DFT results

trigonal Ag2Ni3Co5 [P3m1, No. 156], Cd-for-Ag substitution (next to 6 Ag, 3 Co and 3 Ni), 25% Cd substitution by HSE12s => electronic DOS in a window of about ±0.4 eV centered on the Fermi energy 0.264 states/eV per atom, spin polarisation near the Fermi level -14.54 %, total spin magnetic moment of the cell 27.68 Bohr magnetons, largest atomic spin magnetic moment 2.423 Bohr magnetons
cubic Bi3Mg4 [I-43d, No. 220], neutral Mg vacancy defect, calculated in a cell of 28 atoms by DFT (LDA) => electronic DOS in a window of about ±0.4 eV centered on the Fermi energy 0.570 states/eV per atom
hexagonal Rh6NbHf [P-6m2, No. 187] by hybrid DFT (HSE06) => electronic DOS in a window of about ±0.4 eV centered on the Fermi energy 0.618 states/eV per atom
hexagonal Zr3O [P6_322, No. 182], H-for-O substitution, 1 out of 6 by hybrid DFT (HSE06) => electronic DOS in a window of about ±0.4 eV centered on the Fermi energy 0.500 states/eV per atom
Ni3Au [I4/mmm], Li substituting for Ni (site 1 of 2), 6.67% Li by DFT-PBEsol => electronic DOS in a window of about ±0.4 eV centered on the Fermi energy 1.412 states/eV per atom, spin polarisation near the Fermi level -53.32 %, largest atomic spin magnetic moment 0.519 Bohr magnetons
rhombohedral Nb2CSb [R-3m, No. 166] by DFT-PBEsol => electronic DOS in a window of about ±0.4 eV centered on the Fermi energy 0.636 states/eV per atom
hexagonal Pb3CuHf5 [P6_3/mcm, No. 193] by r2SCAN+SOC => electronic DOS in a window of about ±0.4 eV centered on the Fermi energy 0.686 states/eV per atom
Sn2Cr3Se8 [C2/m], neutral Se vacancy (next to 2 Cr and 1 Sn), 26-atom cell by DFT-PBEsol => electronic DOS in a window of about ±0.4 eV centered on the Fermi energy 0.330 states/eV per atom, spin polarisation near the Fermi level 38.77 %, total spin magnetic moment of the cell 16.13 Bohr magnetons, largest atomic spin magnetic moment 2.796 Bohr magnetons
monoclinic Pt3Ba [C2/m, No. 12] by DFT-PBEsol => electronic DOS in a window of about ±0.4 eV centered on the Fermi energy 0.561 states/eV per atom
tetragonal Ni2HfSi2 [I4/mmm, No. 139], Cd-for-Hf substitution, 1 out of 5 by rev-vdW-DF2 => electronic DOS in a window of about ±0.4 eV centered on the Fermi energy 0.518 states/eV per atom
orthorhombic ordered TaNiGe0.5Si0.5 [Pmc2_1, No. 26], Ga-for-Si substitution, 1 out of 4 by hybrid DFT (HSE06) => electronic DOS in a window of about ±0.4 eV centered on the Fermi energy 0.404 states/eV per atom
Ti3MoC4 [R-3m], neutral C vacancy (next to 6 Ti), 32-atom cell by DFT-PBEsol => electronic DOS in a window of about ±0.4 eV centered on the Fermi energy 0.338 states/eV per atom
monoclinic Pd3PtP [C2/m, No. 12] by DFT (LDA) => electronic DOS in a window of about ±0.4 eV centered on the Fermi energy 0.484 states/eV per atom
monoclinic In3La5 [C2/c, No. 15], neutral In vacancy defect (next to 2 In and 8 La), calculated in a cell of 32 atoms by r2SCAN+SOC => electronic DOS in a window of about ±0.4 eV centered on the Fermi energy 1.073 states/eV per atom
LaIrAl6 [P4/mmm], neutral Al interstitial, 32-atom cell by DFT-PBEsol => electronic DOS in a window of about ±0.4 eV centered on the Fermi energy 0.325 states/eV per atom
orthorhombic BiInAu4 [Cmcm, No. 63], Pb-for-In substitution, 12.5% Pb substitution by r2SCAN+SOC (remark: doubtful) => electronic DOS in a window of about ±0.4 eV centered on the Fermi energy 0.351 states/eV per atom
tetragonal PdPtRhNb [I-4m2, No. 119] by hybrid DFT (HSE06) => electronic DOS in a window of about ±0.4 eV centered on the Fermi energy 0.451 states/eV per atom
orthorhombic CoIr3Si2 [Pmc2_1, No. 26] by hybrid DFT (HSE06) => electronic DOS in a window of about ±0.4 eV centered on the Fermi energy 0.334 states/eV per atom, spin polarisation near the Fermi level 23.09 %, largest atomic spin magnetic moment 1.547 Bohr magnetons
Sr2AuSb [P4/mmm], neutral Au-on-Sr antisite, 32-atom cell by hybrid DFT (HSE06) => electronic DOS in a window of about ±0.4 eV centered on the Fermi energy 0.252 states/eV per atom
trigonal Rh2Ru [P-3m1, No. 164], neutral H at an interstitial site, calculated in a cell of 27 atoms by MGGAC => electronic DOS in a window of about ±0.4 eV centered on the Fermi energy 1.054 states/eV per atom
trigonal In3Ag5 [P3m1, No. 156] by r2SCAN+rVV10 => electronic DOS in a window of about ±0.4 eV centered on the Fermi energy 0.318 states/eV per atom
L12-ordered PtFe3, As-for-Fe substitution, 1 out of 24 by DFT (r2SCAN) (remark: doubtful: the cells may differ in a second way, such as a distortion that only some of them made, so their differences needn't come from the stated change) => electronic DOS in a window of about ±0.4 eV centered on the Fermi energy 0.715 states/eV per atom, spin polarisation near the Fermi level -68.31 %, total spin magnetic moment of the cell 71.31 Bohr magnetons, largest atomic spin magnetic moment 3.180 Bohr magnetons
Sr8Sb5S [I-4], neutral Sr interstitial, 28-atom cell by DFT-PBEsol => electronic DOS in a window of about ±0.4 eV centered on the Fermi energy 0.021 states/eV per atom
rhombohedral Y8CSe3S4 [R-3m, No. 166], La-for-Y substitution (next to 3 S and 3 Se), 1 out of 16 by DFT (r2SCAN) => electronic DOS in a window of about ±0.4 eV centered on the Fermi energy 0.340 states/eV per atom